{"formula": "TaAg2Pt2", "sg": "Cm", "xc": "r2SCAN-L", "volume [Å³ per atom]": 16.6}
{"formula": "Nb4Mn6SiGe", "sg": "P-3m1", "xc": "LDA", "magnetic moment [μB per atom]": 0.44}
{"formula": "RhPoBr", "sg": "C2/m", "case": "2D sheet, thickness 1 layer", "xc": "HSE06+D3", "ionization energy [eV]": 5.89}
{"formula": "Hf3ZrC2Te2", "sg": "P3m1", "case": "neutral v_{Zr} center, periodic cell with 32 atoms", "xc": "r2SCAN-L", "density of states within about 0.4 eV of the Fermi level [states/eV per atom]": 0.281}
{"formula": "Mn8In", "sg": "I4/mmm", "xc": "MACE-MPA-0 (machine-learned potential)", "formation energy [eV per atom]": 0.10}
{"formula": "RuNiGaAl", "sg": "Pmmm", "case": "neutral Ru_{Ni} center, 32-site supercell, all Δμ = 0 relative to the elemental phases", "xc": "HSE06", "remark": "doubtful: it includes the strain energy of another functional's geometry", "formation energy [eV]": -0.25}
{"formula": "Cu2GaAlTe4", "sg": "I-42m", "case": "Pb_{Cu} center, on 1 of 8 sublattice sites", "xc": "PBEsol", "remark": "doubtful", "substitution energy [eV]": 1.19}
{"formula": "Y5Ge3", "sg": "Fmmm", "case": "neutral v_{Ge} center (9-fold site), periodic cell with 32 atoms", "xc": "r2SCAN", "mean outward shift of the defect site's first shell of neighbours [Å]": 0.003, "largest shift of a host atom [Å]": 0.044}